Simulation summary

DFT (PBEsol) run on C54 TiSi2 (space group Fddd), (100) surface, 3.6 Å film finished: surface energy σ = 2.2 J m⁻²
SevenNet-l3i5 (machine-learned potential) run on β-TaNO (space group P21/c), (001) surface, 5.1 Å film finished: surface energy σ = 1.2 J m⁻²
DFT (PBEsol) run on Nb2VN3 (space group Pmn21), (100) surface, 5.8 Å film (remark: doubtful: it includes the strain energy of another functional's geometry) finished: surface energy σ = 3.2 J m⁻²
PET-OMat-S (machine-learned potential) run on RhCo (space group #166), (10-10) surface plane, t_film = 6.1 Å finished: surface energy σ = 2.2 J m⁻²